According to DFT-PBE, a free-standing 2D crystal of Hf1 Pt2 S6 in C2/m, monoclinic (1 layer) has an electron affinity of 4.82 eV.